{"formula": "3C-carborundum", "case": "Nᵢ, net spin 0 μB at charge +1 and 1 μB at charge 0", "xc": "HSE06", "remark": "the spin is unsure; such values missed their lab check", "photoluminescence linewidth at 0 K for recombination of a conduction-band electron with the defect in charge state +1 [eV]": 0.47, "photoluminescence linewidth at 0 K for recombination of a valence-band hole with the defect in charge state 0 [eV]": 0.40}